First-principles data

PBE run on MgSe (P63mc), +1.2% shear strain between [11-20] and [1-100] finished: ⟨dNN⟩ = 2.592 angstrom, minimum distance from Mg to its nearest neighbors = 2.590 angstrom, d_max from Mg to its first coordination shell = 2.599 angstrom